DFT results

compound	space group	system	functional	remark	result	measured
Ca2Hf2Ni11Pd	I4/mmm, No. 139	-	PBEsol	-	volume 13.2 Å3/atom	-
sodium hexafluoroiridate(IV) (Na2IrF6)	P-31m, No. 162	+1% biaxial strain in the (0001) plane, other dimensions held	HSE06	-	largest local magnetic moment (spin contribution) 0.634 μ_B; ΔE vs. the undeformed cell 0.767 meV atom⁻¹; average in-plane normal stress (+ tensile, − compressive) 0.878 GPa	-
Ag4Au5Pd	P2/m, No. 10	-	PBEsol	-	volume 16.5 Å3/atom	-
C7H3F2N	P21/m, No. 11	at 2 GPa	r2SCAN+D3(BJ)	-	lattice constant a 3.498 Å; lattice parameter b 7.309 Å; cell length c 10.21 Å; density ρ 1.770 g/cc; mean distance to the closest neighbouring atom 1.195 Å; shortest N nearest-neighbour distance 1.156 Å	-
GaInSSe	Pmn21, No. 31	-1% biaxial strain in the (001) plane	GW (G₀W₀@PBEsol)	-	calculated minimum direct band gap 2.373 eV	-
V4Mo3Ni	P4/mmm	-	r2SCAN	-	net spin moment 0.20 μB per atom	-
B3CHf4	Pm-3m, No. 221	-	RPA@r2SCAN	-	formation energy -0.54 eV/atom	-
SrCaAs4	C2/m	-	HISS+SOC	-	electronic DOS in a window of about ±0.2 eV centered on the Fermi energy 0.228 states/eV per atom	-
infinite-layer NiO2Pr	-	-	LDA (VWN)	-	net spin moment 0.47 μB per atom	-
Al2Ga4InN7	R3m, No. 160	-	SevenNet-0 (machine-learned potential)	-	lowest zone-center optical phonon frequency (negative if imaginary) 59.31 cm^-1	-
chalcopyrite copper gallium telluride	-	+1.5% uniaxial strain along [100]	GLLB-SC	-	electron effective mass m* 0.07 m0	-
Co8Fe	I4/mmm, No. 139	+2% uniaxial strain along [100]	PET-OMat-S (machine-learned potential)	-	ΔE vs. the undeformed cell 2.832 meV atom⁻¹; longitudinal stress in uniaxial tension (+) or compression (−) 3.966 GPa	-
Cu5Ni6Rh	Immm, No. 71	-	PBEsol	-	formation energy 0.05 eV/atom	-
Zr4BN3	Pm-3m	at 2 GPa	OFR2	-	volume 12.4 Å3/atom	-
Mn2SiGe	P21	-	r2SCAN	-	electronic DOS in a window of about ±0.2 eV centered on the Fermi energy 0.363 states/eV per atom; spin polarisation of the electronic states near the Fermi level -28.12 %; G_Hill 91.32 GPa; E_VRH 224.7 GPa; largest local magnetic moment (spin contribution) 2.447 μ_B; Poisson's ratio (Hill) 0.230	-
TaNb5C6	R32	-0.5% biaxial strain in the (0001) plane	r2SCAN	-	lattice constant a 6.375 Å; cell length c 13.34 Å; density ρ 7.613 g/cc; mean distance to the closest neighbouring atom 2.122 Å; shortest C nearest-neighbour distance 2.116 Å; maximum distance from C to its first-shell neighbors 2.231 Å	-
AgGePd2Si2Y3	Amm2, No. 38	-	r2SCAN	-	lattice constant a 4.148 Å; lattice parameter b 11.91 Å; cell length c 7.052 Å; density ρ 6.827 g/cc; mean distance to the closest neighbouring atom 2.713 Å; shortest Ag nearest-neighbour distance 2.731 Å	-
CGa2Mn2Y2	C2/m, No. 12	-	BEEF-vdW	-	electronic DOS in a window of about ±0.2 eV centered on the Fermi energy 0.815 states/eV per atom; spin polarisation of the electronic states near the Fermi level -21.51 %	-
AlP2Pt10Ti	I4/mmm, No. 139	-	HSE06	doubtful: it includes the strain energy of another functional's geometry	formation energy -0.82 eV/atom	-
Sr2Ge3O8	C2/m	-	HSE06	doubtful	orientationally averaged effective hole mass (harmonic average) 2.757 m0	-
fluorosilane (SiH3F)	P21/c, No. 14	-	LDA	-	calculated minimum direct band gap 5.683 eV	-
Cd3PbS3Se	R3m, No. 160	at 6 GPa	PET-OMAD-S (machine-learned potential)	-	volume 25.1 Å3/atom	-
Pb4SSeTe2	Cmmm, No. 65	-	PET-OMat-S (machine-learned potential)	-	volume 32.2 Å3/atom	-
Fe3GaTl2	P4/mmm	-	PBEsol	-	density ρ 11.60 g/cc; mean distance to the closest neighbouring atom 2.600 Å; lattice constant a 3.141 Å; cell length c 9.372 Å; ⟨d_NN⟩ (Tl site, 8-fold coordination) 2.833 Å	-
zirconium dialuminide (ZrAl2)	I41/amd, No. 141	-	PET-OMat-S (machine-learned potential)	-	volume 18.1 Å3/atom	-
Hg3SnTe5Zn	R3m, No. 160	-	LDA	doubtful	electronic DOS in a window of about ±0.2 eV centered on the Fermi energy 0.284 states/eV per atom	-
TiIr	P4/mmm	+0.8% uniaxial strain along [110]	HSE06	-	calculated VBM–CBM gap 0.00 eV	unstrained TiIr (phase not stated): band gap = 0 eV (a metal, no gap)
LaPdSi2	Cmcm, No. 63	-	CHGNet 0.3.0 (machine-learned potential)	-	volume 19.8 Å3/atom	-
AuCuSn	I4/mmm, No. 139	+2.4% uniaxial strain along [100]	PBEsol	-	electronic DOS in a window of about ±0.2 eV centered on the Fermi energy 0.296 states/eV per atom; ΔE vs. the undeformed cell 2.525 meV atom⁻¹; longitudinal stress in uniaxial tension (+) or compression (−) 1.910 GPa	-
AlHfN3Nb	P3m1, No. 156	-	WC	-	electronic DOS in a window of about ±0.2 eV centered on the Fermi energy 0.180 states/eV per atom	-
BaSrAl4O8	P-31m	-	SG4	-	orientationally averaged effective hole mass (harmonic average) 2.202 m0; G_Hill 49.75 GPa; E_VRH 128.3 GPa; elastic constant C11 188.6 GPa; elastic constant C12 90.41 GPa	-
Ba4Br2ClIN4Si2	P1, No. 1	on the lattice of Ba4C2N4Br2ICl	HSE06	-	mean distance to the closest neighbouring atom 2.294 Å; ⟨d_NN⟩ (Si site, 2-fold coordination) 1.598 Å	-